Computed values

Compound & Space group & Theory & Result \\
\hline
Y3CuS & Pnma & r²SCAN & electric field gradient Vzz at Cu -4.20 ×10²¹ V/m²; (Vxx − Vyy)/Vzz at the Cu site 0.23; unsigned quadrupole coupling constant (QCC) of Cu 22.3 MHz; highest ν_NQR(Cu) 11.3 MHz; electric field gradient Vzz at S 0.76 ×10²¹ V/m²; (Vxx − Vyy)/Vzz at the S site 0.36 \\
MnF3 & Pm-3m & r2SCAN+U & electric field gradient Vzz at Mn 0.00 ×10²¹ V/m²; electric field gradient Vzz at F 17.2 ×10²¹ V/m²; (Vxx − Vyy)/Vzz at the F site 0.00 \\
GaFeVC & P-3m1 & r²SCAN & electric field gradient Vzz at Ga -10.8 ×10²¹ V/m²; (Vxx − Vyy)/Vzz at the Ga site 0.05; unsigned quadrupole coupling constant (QCC) of Ga 44.7 MHz; highest ν_NQR(Ga) 22.4 MHz \\
Ga2MgS4 & I-4 & r²SCAN & electric field gradient Vzz at Mg 0.72 ×10²¹ V/m²; (Vxx − Vyy)/Vzz at the Mg site 0.00; unsigned quadrupole coupling constant (QCC) of Mg 3.48 MHz; highest ν_NQR(Mg) 1.04 MHz; electric field gradient Vzz at S -10.0 ×10²¹ V/m²; (Vxx − Vyy)/Vzz at the S site 0.81 \\